r2SCAN meta-GGA predicts that the Mg_Sc–v_Sc complex in bixbyite Sc2O3 (remark: Mg_Sc–v_Sc(+2) can rearrange into a lower defect; the host may rearrange around Mg_Sc–v_Sc(+2); Mg_Sc–v_Sc(+1) can rearrange into a lower defect; the host may rearrange around Mg_Sc–v_Sc(+1)) has a transition level above valence band (+2/+1) of -0.19 eV.